Calculations on Sr₃Mg₇Ge₄ in C2/m with r²SCAN yield an unscreened plasma frequency of 2.02 eV, an rms Fermi velocity ⟨v_F²⟩^(1/2) of 3.64 ×10⁵ m/s, a λ × ρ0 of 46.8 ×10⁻¹⁶ Ω m², a smallest principal plasma frequency of 1.72 eV, a maximum Drude plasma frequency of 2.31 eV and an electrical resistivity times electron mean free path (ρ·λ) for transport along the best axis of 39.4 ×10⁻¹⁶ Ω m².
With r2SCAN+rVV10, we obtain for K₄Na₃AgCl₈ in R3̄m a cell volume per atom of 25.4 Å³ per atom.
Calculations on Rb₂MnI₂Cl₄ in I4/mmm with r2SCAN+U+rVV10 yield a mean-field ordering temperature of 826 K, a paramagnetic Curie–Weiss temperature of 826 K and a bandwidth of the spin-wave dispersion of 285 meV.
With r²SCAN, we obtain for Ni₂Pt₄Cu₃ in C2/m a site-projected magnetic moment of Ni of 0.98 μB.
With r²SCAN, we obtain for Ti2Rh5Al in Pbam an interband ε2 averaged over 800–2500 nm of 36.
With r²SCAN, we obtain for La₂Rh₂Ir₃B₄ in Fmmm a principal component of the electric field gradient at the lanthanum site of -19.9 ×10²¹ V/m², a La-site field-gradient asymmetry parameter of 0.85, a La quadrupolar coupling constant CQ (absolute value) of 99.0 MHz, a highest ν_NQR(La) of 19.6 MHz, a principal component of the electric field gradient at the rhodium site of 5.63 ×10²¹ V/m² and a Rh-site field-gradient asymmetry parameter of 0.10.
With r²SCAN, we obtain for PtSbSe in P2₁3 a volume-normalized absorption cross section of a small nanosphere in water (400–700 nm) of 11 μm²/μm³ and a volume-normalized absorption cross section of a small nanosphere in water (700–1350 nm) of 9.2 μm²/μm³.
Calculations on Na3Sr2PdO6 in C2/m with r²SCAN yield an average Bader volume of Na of 8.7 Å^3, an average Bader volume of Sr of 16.5 Å^3, an average Bader volume of Pd of 11.2 Å^3 and an average Bader volume of O of 16.2 Å^3.